Calculated properties

formula & case & theory & remark & 0 K thermochemical limit for the reaction [eV] \\
\hline
gas-phase dissociative electron attachment e⁻ + Hacac → CH3C(O)CHC(CH2)OH + H⁻ & parent molecule: acetylacetone (enol) & B2GP-PLYP-D3(BJ)//ωB97X-D3(BJ) & not checked against measurements & 3.35 \\
ionizing electron–AlH$_{3}$(CO) collision in the gas phase that yields the AlH$_{3}$ cation, a neutral CO fragment and 2 free electrons & - & PBE0-D3(BJ)//ωB97X-D3(BJ) & not checked against measurements & 10.75 \\
the gas-phase dissociative electron attachment e⁻ + YH(OEt)2 → Y(OEt)2 + H⁻ & - & ωB97M-V//ωB97X-D3(BJ) & not checked against measurements & 2.26 \\
OH⁺ + MnO(OH) + 2e⁻ fragmentation channel of gas-phase MnO(OH)$_{2}$ under electron impact & - & ωB97M-V//ωB97X-D3(BJ) & not checked against measurements; spin-contaminated & 16.09 \\
NF$_{2}$⁻ + Br dissociation channel of electron attachment to an isolated NF$_{2}$Br molecule & - & PBE0-D3(BJ)//ωB97X-D3(BJ) & not checked against measurements & 0.12 \\
gas-phase reaction e + HfClBr → HfCl + Br⁺ + 2e & - & B2GP-PLYP-D3(BJ)//ωB97X-D3(BJ) & not checked against measurements; includes a large, rough spin-orbit shift; spin-contaminated & 16.27 \\
gas-phase dissociative ionization e⁻ + GeMeCl → GeMe⁺ + Cl + 2 e⁻ & - & PBE0-D3(BJ)//ωB97X-D3(BJ) & not checked against measurements & 11.17 \\
loss of neutral In(OAc) on electron ionization of gaseous In(OAc)$_{2}$ to leave a rearranged OAc⁺ cation and 2 free electrons & - & ωB97M-V//ωB97X-D3(BJ) & not checked against measurements & 9.79 \\
gas-phase ion-pair formation e⁻ + AlH(SMe) → Al(SMe)⁺ + H⁻ + e⁻ & - & PBE0-D3(BJ)//ωB97X-D3(BJ) & not checked against measurements & 9.36 \\
gas-phase dissociative electron attachment e⁻ + ZrCp2Cl2 → ZrCp2Cl⁻ + Cl & - & r²SCAN-D4//ωB97X-D3(BJ) & not checked against measurements; a ground state's spin is unsure & 3.89 \\
the gas-phase dissociative ionization e⁻ + ZrF2Cl2 → ZrF2Cl⁺ + Cl + 2 e⁻ & - & B2GP-PLYP-D3(BJ)//ωB97X-D3(BJ) & not checked against measurements & 12.96 \\
gas-phase dissociative electron attachment e⁻ + Al(NEt2)2 → Al(NEt2) + NEt2⁻ & - & r²SCAN-D4//ωB97X-D3(BJ) & not checked against measurements & 1.42 \\
gas-phase dissociative electron attachment e⁻ + SiH3Et → SiH2Et + H⁻ & - & PBE0-D3(BJ)//ωB97X-D3(BJ) & not checked against measurements & 3.14 \\
the gas-phase dissociative ionization e⁻ + IF4 → IF3 + F⁺ + 2 e⁻ & - & CCSD(T)//ωB97X-D3(BJ) & not checked against measurements & 19.15 \\
gas-phase ion-pair formation e⁻ + MoCl(NMe2) → MoCl⁺ + NMe2⁻ + e⁻ & - & ωB97M-V//ωB97X-D3(BJ) & not checked against measurements & 10.45 \\
the gas-phase dissociative ionization e⁻ + SFBr → SBr⁺ + F + 2 e⁻ & - & r²SCAN-D4//ωB97X-D3(BJ) & not checked against measurements & 12.65 \\
the gas-phase dissociative ionization e⁻ + AlCl2(AsH3) → AlCl2⁺ + AsH3 + 2 e⁻ & - & B2GP-PLYP-D3(BJ)//ωB97X-D3(BJ) & not checked against measurements & 8.25 \\
ionizing electron–HfF$_{3}$(NH$_{2}$) collision in the gas phase that yields the HfF$_{3}$ cation, a neutral NH$_{2}$ fragment and 2 free electrons & - & PBE0-D3(BJ)//ωB97X-D3(BJ) & not checked against measurements & 12.56 \\
gas-phase dissociative ionization e⁻ + SiMe(OH) → Si(OH) + CH3⁺ + 2 e⁻ & - & CCSD(T)//ωB97X-D3(BJ) & not checked against measurements & 12.96 \\
the gas-phase dissociative electron attachment e⁻ + TeH(OMe) → Te(OMe)⁻ + H & - & B2GP-PLYP-D3(BJ)//ωB97X-D3(BJ) & not checked against measurements & 0.70 \\
gas-phase dissociative ionization e⁻ + Si(NMe2)(OMe)3 → Si(NMe2)(OMe)2⁺ + OCH3 + 2 e⁻ & - & PBE0-D3(BJ)//ωB97X-D3(BJ) & not checked against measurements & 10.66 \\
the gas-phase ion-pair formation e⁻ + CClBr2I → CClBr2⁺ + I⁻ + e⁻ & - & ωB97M-V//ωB97X-D3(BJ) & not checked against measurements & 6.50 \\
capture of a free electron by vapor-phase NiCl$_{2}$(NH$_{3}$) with dissociation to NiCl$_{2}$⁻ + NH$_{3}$ & - & PBE0-D3(BJ)//ωB97X-D3(BJ) & not checked against measurements & -1.63 \\
gas-phase ion-pair formation e⁻ + ScCl3(NCMe) → ScCl3⁻ + MeCN⁺ + e⁻ & NCMe: acetonitrile & ωB97M-V//ωB97X-D3(BJ) & not checked against measurements & 11.31 \\